{"formula": "gaseous Ir(EtCp)(C2H4)2", "case": "name: (ethylcyclopentadienyl)bis(ethylene)iridium", "xc": "binary-encounter-Bethe (BEB) theory on G0W0 levels//ωB97X-D3(BJ)", "remark": "not checked against measurements", "total electron impact ionisation cross-section at 8 eV [Å²]": 0.187, "total electron impact ionisation cross-section at 10 eV [Å²]": 1.68, "total electron impact ionisation cross-section at 12 eV [Å²]": 3.89, "total electron impact ionisation cross-section at 15 eV [Å²]": 8.34, "total electron impact ionisation cross-section at 20 eV [Å²]": 16.7, "total electron impact ionisation cross-section at 30 eV [Å²]": 28.2}